DFT results

Li4CrSnO6 [C2] by r²SCAN+U => Curie Weiss temperature 12 K
Sc2ZrZn2 [Cmcm] by r²SCAN => computed band gap 0.00 eV